DFT results

crystal & symmetry & case & functional & remark & E_surf [J/m^2] \\
\hline
GaPdSc(001) surface & Pnma & slab thickness = 3.7 Å & LDA & doubtful: it includes the strain energy of another functional's geometry & 2.07 \\
Sn2La4O(100) surface & I4/mmm & slab thickness = 7.2 Å & HSE12s & doubtful: it includes the strain energy of another functional's geometry & 0.92 \\